1. PdPt3Te4 [C2/m]: DFT (r2SCAN) lowest optical phonon at the zone centre (negative if imaginary) 40.80 cm⁻¹
2. GaAl2N3 [P63mc], at 12 gigapascals: DFT (r2SCAN) (remark: without LO-TO splitting) highest zone-center phonon frequency 916 cm-1
3. Sc6InN7 [Immm]: DFT (PBEsol) hole mass (harmonic mean over directions) 0.403 m_e, shear modulus (Hill average) 148.9 GPa, Young's modulus (Hill average) 360.6 GPa, Poisson's ratio (Hill average) 0.211, longitudinal speed of sound in a polycrystal 8.976 km/s
4. TiO [P-62m], -2.4% biaxial strain in the (10-10) plane, other dimensions held: rSCAN density of states within about 0.2 eV of the Fermi level 0.104 states/eV per atom
5. AgAl5 [P1]: DFT (PBEsol) (remark: without LO-TO splitting) highest zone-center phonon frequency 307 cm-1
6. Tb2O2S [P-3m1]: hybrid DFT (HSE06) net magnetic moment 2.40 μB/atom
7. PbSi3CGe3 [Pmm2], +2.4% (100) biaxial strain: PET-MAD-S 1.6 (machine-learned potential) energy relative to the unstrained cell 11.96 meV/atom, mean in-plane stress, positive in tension 3.853 GPa
8. NaCdI3 [C2/m]: HSE06+D3(BJ) (remark: doubtful) hole mass (harmonic mean over directions) 1.750 m_e
9. MgCd2ZnS4 [P-42m]: PET-OMAD-S (machine-learned potential) (remark: without LO-TO splitting) highest zone-center phonon frequency 340 cm-1
10. TiTaMoAl [F-43m]: AM05 (remark: doubtful: it includes the strain energy of another functional's geometry) formation energy -0.22 eV/atom
11. Cd2HgZnSe4 [I-4]: Stillinger-Weber (force field) volume 26.5 Å³/atom
12. Mg2Hg3OTe4 [R3m]: hybrid DFT (HSE06) calculated band gap 0.00 eV
13. AuAlS2 [C2/c]: PET-OMat-S (machine-learned potential) lowest optical phonon at the zone centre (negative if imaginary) 52.63 cm⁻¹
14. TiCu2Al [P4mm]: DFT (PBEsol) lowest optical phonon at the zone centre (negative if imaginary) 181.5 cm⁻¹, resistivity from phonons at 300 K (in the basal plane) 23.74 μΩ cm, resistivity from phonons at 300 K (along c) 22.01 μΩ cm, electron-phonon coupling constant λ 0.411, electrons' mean free path at 300 K 5.656 nm
15. LaBiAl2O6 [Imm2]: LAK mean electron effective mass 0.41 m_e
16. SrAg2GaSi [C2]: r²SCAN+D3(BJ)-ATM density of states within about 0.4 eV of the Fermi level 0.366 states/eV per atom